First-principles data

With r2SCAN meta-GGA, we obtain for Cs2NaErF6 (space group Fm-3m) a distance to the next valence band of 0.00 eV.

Calculations on K2RuONBr5 (space group Pnma) with r²SCAN+rVV10 yield a formation energy of -1.09 eV per atom.

With r2SCAN meta-GGA, we obtain for TiTaNb2 (space group P4/mmm) a quadrupole coupling size (Ta) of 171 MHz, a highest NQR line (Ta) of 36.6 MHz, a field gradient Vzz (Nb) of -0.29 ×10²¹ V/m², a field gradient's asymmetry (Nb) of 0.00, a quadrupole coupling size (Nb) of 2.21 MHz and a highest NQR line (Nb) of 0.368 MHz.

Calculations on ZnBeSe2 (space group R3m) with r2SCAN meta-GGA yield a bulk modulus of 71 GPa.

With r2SCAN meta-GGA, we obtain for LiAc2RuO6 (space group C2/m) a nearest neighbours (Ru–O) of 1.95 Å, a nearest neighbours (Li–O) of 2.07 Å and a nearest neighbours (Ac–O) of 2.53 Å.

Calculations on La6Sb2Te3Se (space group C2/m) with r²SCAN+rVV10 yield an electrons per atom (filled shells, Sb 5p) of 3.7, a band centre from the Fermi level (filled shells, Sb 5p) of -2.51 eV, an electrons per atom (filled shells, Te 5s) of 1.6, a band centre from the Fermi level (filled shells, Te 5s) of -12.12 eV, an electrons per atom (filled shells, Te 5p) of 4.4 and a band centre from the Fermi level (filled shells, Te 5p) of -3.87 eV.

Calculations on Mg2Pd3Cu2 (space group C2/m) with r2SCAN meta-GGA yield a reflectance (450 nm) of 54 %, a reflectance (550 nm) of 59 %, a reflectance (633 nm) of 60 % and a reflectance (650 nm) of 61 %.

With r2SCAN meta-GGA, we obtain for CuZr4Se8 (space group F-43m) a field gradient Vzz (Cu) of 0.00 ×10²¹ V/m², a field gradient Vzz (Zr) of 2.11 ×10²¹ V/m², a field gradient's asymmetry (Zr) of 0.00, a quadrupole coupling size (Zr) of 9.00 MHz and a highest NQR line (Zr) of 2.70 MHz.